Computed values

## cesium holmium uranium sulfide (Cs3Ho3US8) (R-3m)
r2SCAN+rVV10 results
abs(ms) on U (SOC, no 4f moments): 1.77 Bohr magnetons

## potassium holmium neptunium sulfide (K3Ho3NpS8) (R-3m)
r2SCAN+rVV10 results
abs(ms) on Np (SOC, no 4f moments): 2.77 Bohr magnetons

## rubidium promethium neptunium sulfide (Rb2Pm2NpS6) (C2/m)
r2SCAN+rVV10 results
abs(ms) on Np (SOC, no 4f moments): 2.77 Bohr magnetons

## rubidium promethium uranium sulfide (Rb2Pm2US6) (C2/m)
r2SCAN+rVV10 results
abs(ms) on U (SOC, no 4f moments): 1.78 Bohr magnetons